Simulation summary

Formula	Functional	Remark	Result
amorphous S₅Sb₄₀Se₄₅Te₁₀	r2SCAN with HSE06's shift	a learned potential made the glass; this method failed a lab check: Tauc gap, between like materials	calculated Tauc-plot optical bandgap 1.19 eV
amorphous Si₀.₈₁Al₀.₁₉O₁.₉₀₅	r2SCAN with HSE06's shift	a learned potential made the glass	calculated Tauc-plot optical bandgap 7.01 eV; refractive index (633 nm) 1.484
amorphous Si75B15Al10 oxide	r2SCAN with HSE06's shift	a learned potential made the glass	calculated Tauc-plot optical bandgap 7.57 eV; refractive index (633 nm) 1.462
amorphous Si₀.₈B₀.₁₂Al₀.₀₈O₁.₉	r2SCAN with HSE06's shift	a learned potential made the glass	calculated Tauc-plot optical bandgap 7.83 eV; refractive index (633 nm) 1.489
amorphous HfO₂-Nb₂O₅-La₂O₃-SiO₂ (23.8 mol% Nb₂O₅, 12.2 mol% La₂O₃ and 6.8 mol% SiO₂, balance HfO₂)	r2SCAN with HSE06's shift	a learned potential made the glass	calculated Tauc-plot optical bandgap 4.55 eV; refractive index (633 nm) 2.076
amorphous Ge₁₁S₅₀Te₃₉	r2SCAN with HSE06's shift	a learned potential made the glass; this method failed a lab check: Tauc gap, between like materials	calculated Tauc-plot optical bandgap 0.729 eV
amorphous Ta₂O₅-Bi₂O₃-TiO₂-PbO (29 mol% TiO₂, 21 mol% Bi₂O₃ and 9.7 mol% PbO, balance Ta₂O₅)	r2SCAN with HSE06's shift	a learned potential made the glass	calculated Tauc-plot optical bandgap 4.10 eV; refractive index (633 nm) 2.196
amorphous Ge25Sb11Si5Se59	r2SCAN with HSE06's shift	a learned potential made the glass; this method failed a lab check: Tauc gap, between like materials	calculated Tauc-plot optical bandgap 1.43 eV
amorphous Ge47Sb13Se40	r2SCAN with HSE06's shift	a learned potential made the glass; this method failed a lab check: Tauc gap, between like materials	calculated Tauc-plot optical bandgap 0.604 eV
amorphous Ti81W19 oxide	r2SCAN with HSE06's shift	a learned potential made the glass	calculated Tauc-plot optical bandgap 4.03 eV; refractive index (633 nm) 2.295
amorphous Ge33Se47Te20	r2SCAN with HSE06's shift	a learned potential made the glass; this method failed a lab check: Tauc gap, between like materials	calculated Tauc-plot optical bandgap 1.15 eV
amorphous Al₂O₃/CaO-doped SiO₂ (13.6 mol% Al₂O₃ and 8 mol% CaO)	r2SCAN with HSE06's shift	a learned potential made the glass	calculated Tauc-plot optical bandgap 6.87 eV; refractive index (633 nm) 1.526
amorphous Sb₅₂Si₁₆Te₃₂	r2SCAN with HSE06's shift	a learned potential made the glass; this method failed a lab check: Tauc gap, between like materials	calculated Tauc-plot optical bandgap 0.440 eV
amorphous Si₁₂Te₈₈	r2SCAN with HSE06's shift	a learned potential made the glass; this method failed a lab check: Tauc gap, between like materials	calculated Tauc-plot optical bandgap 0.717 eV
amorphous SiO₂-La₂O₃-TiO₂ (23.5 mol% La₂O₃ and 12.3 mol% TiO₂, balance SiO₂)	r2SCAN with HSE06's shift	a learned potential made the glass	calculated Tauc-plot optical bandgap 4.68 eV; refractive index (633 nm) 1.812
amorphous Ta56Hf27La12Ge5 oxide	r2SCAN with HSE06's shift	a learned potential made the glass	calculated Tauc-plot optical bandgap 4.84 eV; refractive index (633 nm) 2.070
amorphous Si41B34Ca25 oxide	r2SCAN with HSE06's shift	a learned potential made the glass	calculated Tauc-plot optical bandgap 6.85 eV; refractive index (633 nm) 1.567
amorphous Ta₂O₅-Bi₂O₃-PbO-TiO₂ (23.1 mol% PbO, 23.1 mol% TiO₂ and 15.4 mol% Bi₂O₃, balance Ta₂O₅)	r2SCAN with HSE06's shift	a learned potential made the glass	calculated Tauc-plot optical bandgap 4.02 eV; refractive index (633 nm) 2.245
amorphous Sb31Te69	r2SCAN with HSE06's shift	a learned potential made the glass; this method failed a lab check: Tauc gap, between like materials	calculated Tauc-plot optical bandgap 0.604 eV
amorphous TiO₂-La₂O₃-HfO₂ (25.8 mol% La₂O₃ and 11.3 mol% HfO₂, balance TiO₂)	r2SCAN with HSE06's shift	a learned potential made the glass	calculated Tauc-plot optical bandgap 4.48 eV; refractive index (633 nm) 2.171
amorphous Hf₀.₈₅Lu₀.₀₉Sr₀.₀₆OxNy (N/(N+O) = 0.5)	r2SCAN with HSE06's shift	a learned potential made the glass	calculated Tauc-plot optical bandgap 3.29 eV; refractive index (633 nm) 2.441
amorphous B₂O₃-SiO₂ (48.5 mol% SiO₂, balance B₂O₃)	r2SCAN with HSE06's shift	a learned potential made the glass	calculated Tauc-plot optical bandgap 8.19 eV; refractive index (633 nm) 1.456
amorphous Al₂O₃-B₂O₃-SiO₂-ZrO₂ (23.4 mol% Al₂O₃, 22.6 mol% B₂O₃ and 17.5 mol% ZrO₂, balance SiO₂)	r2SCAN with HSE06's shift	a learned potential made the glass	calculated Tauc-plot optical bandgap 6.01 eV; refractive index (633 nm) 1.593
amorphous Ta50Bi37Ti13 oxide	r2SCAN with HSE06's shift	a learned potential made the glass	calculated Tauc-plot optical bandgap 4.11 eV; refractive index (633 nm) 2.247
amorphous Zr oxide	r2SCAN with HSE06's shift	a learned potential made the glass	calculated Tauc-plot optical bandgap 5.07 eV; refractive index (633 nm) 2.220
amorphous Y₂O₃/Al₂O₃-doped SiO₂ (10.5 mol% Y₂O₃ and 5.8 mol% Al₂O₃)	r2SCAN with HSE06's shift	a learned potential made the glass	calculated Tauc-plot optical bandgap 6.70 eV; refractive index (633 nm) 1.587
amorphous K₂O-doped SiO₂ (17.6 mol% K₂O)	r2SCAN with HSE06's shift	a learned potential made the glass	calculated Tauc-plot optical bandgap 6.16 eV; refractive index (633 nm) 1.468
amorphous Si54B46 oxide	r2SCAN with HSE06's shift	a learned potential made the glass	calculated Tauc-plot optical bandgap 8.23 eV; refractive index (633 nm) 1.459
amorphous S₃₈Sb₄₀Te₂₂	r2SCAN with HSE06's shift	a learned potential made the glass; this method failed a lab check: Tauc gap, between like materials	calculated Tauc-plot optical bandgap 1.09 eV
amorphous Hf₀.₇₆Al₀.₂₄OxNy (N/(N+O) = 0.5)	r2SCAN with HSE06's shift	a learned potential made the glass	calculated Tauc-plot optical bandgap 3.30 eV; refractive index (633 nm) 2.380
amorphous Ta₂O₅-Nb₂O₅-TiO₂ (40 mol% TiO₂ and 20 mol% Nb₂O₅, balance Ta₂O₅)	r2SCAN with HSE06's shift	a learned potential made the glass	calculated Tauc-plot optical bandgap 4.34 eV; refractive index (633 nm) 2.177
amorphous ZrO₂-Bi₂O₃-TeO₂ (23.5 mol% TeO₂ and 17.6 mol% Bi₂O₃, balance ZrO₂)	r2SCAN with HSE06's shift	a learned potential made the glass	calculated Tauc-plot optical bandgap 3.75 eV; refractive index (633 nm) 2.175